compound & symmetry & case & theory & Seebeck coefficient at 600 K and a carrier concentration of 1e+18 cm⁻³ [μV K⁻¹] & Seebeck coefficient at 600 K and a carrier concentration of 1e+19 cm⁻³ [μV K⁻¹] & Seebeck coefficient at 600 K and a carrier concentration of 1e+20 cm⁻³ [μV K⁻¹] & Seebeck coefficient at 600 K and a carrier concentration of 1e+21 cm⁻³ [μV K⁻¹] \\
\hline
Al1 Ba1 H1 Si1 & P3m1 & electrons & HSE06 with spin–orbit coupling & -620 & -422 & -227 & -68 \\
Bi2 O2 Te1 & I4/mmm & holes & HSE06 with spin–orbit coupling & -10 & 18 & 157 & 56 \\